Q: What does HSE06 give for Se substituting for Mg in NiAs-type MgTe (space group P63/mmc) (1 in 24)?
A: The calculated largest energy gap near the Fermi level is 1.282 eV and the calculated HOMO-LUMO gap is 1.282 eV.
Experiment gives undoped MgTe (phase not stated) a band gap of 3.49 eV.

Q: What does HSE06 give for S substituting for O (next to 1 Ti) in tetragonal BaTiO3 (space group P4mm) (16.7% S) (remark: doubtful: the cell's symmetry or starting geometry may have kept it from a lower structure)?
A: The calculated largest energy gap near the Fermi level is 1.361 eV and the calculated HOMO-LUMO gap is 1.361 eV.
In the lab, undoped BaTiO3 (perovskite, P4mm) shows a band gap of 3.3 eV (approximate).

Q: What does optB88-vdW give for LiSb3O8 (space group P21/c)?
A: The calculated largest energy gap near the Fermi level is 1.330 eV and the calculated HOMO-LUMO gap is 1.330 eV.

Q: What does PBEsol+D3 give for an I atom occupying a Se lattice site (I_Se) (site 3 of 3) in magnesium selenide (space group R3m) (1 in 12) (remark: doubtful: the moment doesn't fit the electron count, so bands are partly filled on this k-mesh)?
A: The calculated largest energy gap near the Fermi level is 1.915 eV and the calculated HOMO-LUMO gap is 0.000 eV.
In the lab, undoped MgSe (zincblende, F-43m) shows a band gap of 4.0 eV.

Q: What does HSE06 give for MgFePO5 (space group P1)?
A: The calculated largest energy gap near the Fermi level is 3.411 eV, the calculated HOMO-LUMO gap is 3.411 eV and the highest spin magnetic moment among all atomic sites is 4.191 Bohr magnetons.

Q: What does r²SCAN give for HfGe4SiN8 (space group R3m)?
A: The calculated largest energy gap near the Fermi level is 1.954 eV and the calculated HOMO-LUMO gap is 1.954 eV.

Q: What does GGA-PBEsol give for a Pb atom occupying a Na lattice site (Pb_Na) in RbNa2AuO2 (space group Pnnm) (1 in 16)?
A: The calculated largest energy gap near the Fermi level is 1.209 eV and the calculated HOMO-LUMO gap is 0.253 eV.

Task: estimate the HSE06+D3(BJ) result for TeS (space group P1).
Answer: calculated largest energy gap near the Fermi level 1.372 eV and calculated HOMO-LUMO gap 1.372 eV

Task: estimate the HSE06 result for Ga6P4AsSb (space group Pm).
Answer: calculated largest energy gap near the Fermi level 1.147 eV and calculated HOMO-LUMO gap 1.147 eV

Q: What does HSE06 give for a Hg atom occupying an In lattice site (Hg_In) (site 2 of 2) in In3AlSb4 (space group I-42m) (1 in 12)?
A: The calculated largest energy gap near the Fermi level is 0.612 eV and the calculated HOMO-LUMO gap is 0.000 eV.

Q: What does HSE06 give for a neutral vacant Se site (Va_Se) (site 2 of 2) in a sheet of Zr3S2Se4 (27-atom cell)?
A: The calculated largest energy gap near the Fermi level is 1.528 eV.

Task: estimate the B1WC result for InSiTe3 (space group P-31m).
Answer: calculated largest energy gap near the Fermi level 1.176 eV and calculated HOMO-LUMO gap 1.176 eV

Task: estimate the GGA-PBEsol result for O substituting for S (4-fold site) in Mo3S4 (space group R-3) (1 in 16).
Answer: calculated largest energy gap near the Fermi level 0.274 eV and calculated HOMO-LUMO gap 0.000 eV
As measured, undoped Mo3S4 (Mo6PbS8 type, R-3) has a band gap of 0 eV (a metal, no gap).

Q: What does rVV10 give for a neutral vacant Se site (Va_Se) (site 3 of 4) in Ga3AlSe4 (space group P63mc) (48-atom cell)?
A: The calculated largest energy gap near the Fermi level is 0.260 eV and the calculated HOMO-LUMO gap is 0.260 eV.

Task: estimate the HSE06 result for a Tl atom occupying an In lattice site (Tl_In) in InAl3P4 (space group R3m) (1 in 4).
Answer: calculated largest energy gap near the Fermi level 1.723 eV and calculated HOMO-LUMO gap 1.723 eV

Q: What does HSE06 give for a neutral Cd vacancy (site 2 of 4) in Cd2HgTe3 (space group Cm) (36-atom cell)?
A: The calculated largest energy gap near the Fermi level is 0.945 eV.